Computed values

[PBE+SOC] trigonal ordered Mg₀.₅Cd₀.₅Te in P3m1, no. 156, (0001)-plane biaxial strain: -1.5%: hole mass (harmonic mean over directions) = 0.249 m_e
[DFT-PBE] orthorhombic titanium(IV) oxide in Pnma, no. 62: static dielectric constant = 14.5 [measured: TiO2 (tetragonal): static permittivity = 100 (at 1 MHz)]